First-principles data

At the r2SCAN level, Ar at a vacancy trap on the Al sublattice of cubic AlMo₃ (Pm3̄n, cubic) (nearest neighbors of Ar: 12 Mo) shows an Ar vibrational energy ħω (lowest of three modes, frozen host lattice) of 11 meV, a second-lowest of the three local vibrational mode energies of Ar (host atoms fixed) of 15 meV and a highest vibrational mode energy ħω of Ar (host atoms fixed) of 17 meV.
At the r2SCAN level, Ar migration by the interstitial mechanism in TiAl3 (I4/mmm) (at rest Ar takes a site of Al and pushes that atom out, at the highest saddle for diffusion within the (001) plane, Ar next to 4 Al and 2 Ti, host Al displaced off the lattice sites) shows an Ar vibrational energy ħω (lowest of three modes, frozen host lattice) of 20 meV, a second-lowest of the three local vibrational mode energies of Ar (host atoms fixed) of 23 meV and a highest vibrational mode energy ħω of Ar (host atoms fixed) of 36 meV.
At the r2SCAN level, interstitial Ar (Arᵢ) diffusion in tetragonal AlN₂Ti (I4₁/amd, tetragonal) (resting state Ar_N plus kicked-out N, rate-limiting saddle of three-dimensional migration, CN = 2 Al + 4 N + 2 Ti, off-lattice host N) shows a ħω of Ar (softer of two modes perpendicular to the path, fixed host) of 45 meV and a higher vibrational energy ħω of Ar perpendicular to the migration path (host atoms fixed) of 48 meV.